WC gives Ge$_{5}$S$_{7}$Sn$_{2}$ (space group C2/m) a computed band gap of 0.00 eV.
When unstrained SZn (8H, P63mc) is measured, the band gap is 3.83 eV. HSE06@PBE predicts that 8H-SZn ((0001) plane strained biaxially by +2.4%) has a computed band gap of 3.03 eV.
PET-MAD-S 1.6 (machine-learned potential) predicts that wurtzite MgTe (space group P63mc) (+0.8% biaxial strain in the (11-20) plane) has an energy relative to the unstrained cell of 0.798 meV/atom and a mean in-plane stress, positive in tension of 0.452 GPa.
PBEsol predicts that IrRu (space group R-3m) (on the lattice of IrCo) has a density of states within about 0.4 eV of the Fermi level of 0.784 states/eV per atom.